Computed values

Crystal & Case & Theory & Remark & Result \\
\hline
defect complex of an oxygen vacancy and an added hydrogen atom near the a-HfO2/a-SiO2 heterointerface & 2.0 Å deep in a-HfO2, measured from interface 1 & HISS & one site in one model; not checked against measurements & energy gain on capture of a free H atom (positive if bound) without change of the charge state 0 2.41 eV \\
C_Si–H complex near the Si(001)/HfO2 interface & 3.2 Å beneath the top (001) surface of Si in contact with HfO2, interface 1 & HISS & one site in one model; not checked against measurements & energy gain on capture of a free H atom (positive if bound) without change of the charge state 0 2.02 eV; H detachment energy to a free atom (electron chemical potential at the Si conduction band bottom, positive if bound) 2.46 eV \\
N on O's site with added H near the interface of amorphous SiO2 on amorphous InGaZnO4 (model 2) & 6.4 Å into the amorphous InGaZnO4 from interface 1 & r²SCAN & one site in one model; a nearby site is lower; a lower state of another sort isn't counted; includes a wider rearrangement of the stack; not checked against measurements & energy gain on capture of a free H atom (positive if bound) without change of the charge state +1 3.86 eV \\
Si dangling bond (backed by two C and one O) with added H near the interface of SiO2 on 3C-SiC(001) & 0.8 Å into the 3C-SiC from interface 1 & HISS & one site in one model; a lower structure may be missing; the same calculation in HSE06 missed its lab check & energy gain on capture of a free H atom (positive if bound) without change of the charge state 0 3.55 eV; binding energy (positive if bound) relative to a free H atom (Fermi level at the VBM of 3C-SiC) 1.55 eV; binding energy (positive if bound) relative to a free H atom (Fermi level at mid-gap of 3C-SiC) 2.92 eV; binding energy (positive if bound) relative to a free H atom (Fermi level at the CBM of 3C-SiC) 3.55 eV \\
oxygen-vacancy–hydrogen complex near the interface of a-Al2O3-capped β-Ga2O3(-201) & 3.1 Å deep in a-Al2O3, measured from interface 1 & HSE & one site in one model; a lower structure may be missing; the passivant doesn't stay bonded at the defect; not checked against measurements & energy gain on capture of a free H atom (positive if bound) without change of the charge state +2 0.33 eV \\
N_Si–H complex near the SiO2/Si(001) interface (model 3) & 7.3 Å from interface 1 on the Si side & HISS & one site in one model; the passivant doesn't stay bonded at the defect; not checked against measurements & energy gain on capture of a free H atom (positive if bound) without change of the charge state 0 3.00 eV; H detachment energy to a free atom (electron chemical potential at the Si valence band top, positive if bound) 2.60 eV; binding energy referenced to a single H atom in vacuum (Fermi level midway between the Si VBM and CBM, positive for exothermic binding) 3.00 eV; H detachment energy to a free atom (electron chemical potential at the Si conduction band bottom, positive if bound) 2.79 eV \\
substitutional Sn on an Ga site with added H near the amorphous Al2O3/amorphous InGaZnO4 interface & 2.5 Å deep in a-InGaZnO4, measured from interface 2 & HISS & one site in one model; not checked against measurements & hydrogen binding energy (positive when bound, relative to the free atom) for E_F at the top of the valence band of amorphous InGaZnO4 5.82 eV; detachment energy of hydrogen as a free atom when the Fermi level lies at midgap of amorphous InGaZnO4 4.04 eV \\
Si on Ga's site with added H near the interface of Si3N4 on the polar faces of GaN & d = 0.8 Å into GaN, interface 1: Ga-polar GaN(0001)/Si3N4 & r²SCAN & one site in one model; not checked against measurements & energy gain on capture of a free H atom (positive if bound) without change of the charge state +1 0.92 eV; energy gain on capture of a free H atom (positive if bound) without change of the charge state 0 3.00 eV; H removal energy referenced to the free atom at E_F = E_v + E_g of GaN (positive if bound) 2.38 eV \\